First-principles data

fluorinated α-Al2O3(0001) slab with 15.3 nm⁻² bridging F, recoil ejection of Al from the surface, T = 0 K, cell area A = 1.37 nm², outward recoil ⊥ surface, Al bound to 6 substrate O atoms, height −2.89 Å relative to the topmost atom / r2SCAN / pre-kick mean Al-O bond length to the surface 1.92 Å / pre-recoil Bader charge Q_B of the Al that receives the kick 2.51 e / mean Bader charge ⟨q_O⟩ of its bonding partners before the recoil -1.66 e